Simulation summary

[ωB97X-D3(BJ)] the reactant complex of the gas-phase ligand exchange GeCl3CH3 + Al(CH3)3 → GeCl2(CH3)2 + Al(CH3)2Cl, singlet: r_Ge–Cl (bond cleaved in the reaction) = 2.16 Å, Ge-Cl MBO (bond broken on reaction) = 0.91, r_Al–C (bond cleaved in the reaction) = 1.97 Å, Al-C MBO (bond broken on reaction) = 1.05, Ge–C distance (bond formed in the reaction) = 3.80 Å, Mayer bond order (MBO) of the Ge–C bond created during the reaction = 0.00